r²SCAN run on amorphous InGaZnO4 (cooled at 270 K/ps), Ga atom (bonded to 4 O; 2.58 Å from the defect) at interstitial H (charge +1; as a hydroxyl; nearest metals Ga at 2.4 Å, Zn at 2.6 Å, Ga at 2.6 Å, In at 2.7 Å and In at 2.7 Å) (remark: such values missed their lab check; a learned potential made the glass) finished: quadrupole coupling C_Q of ⁷¹Ga = 19.4 MHz, field-gradient asymmetry η = 0.35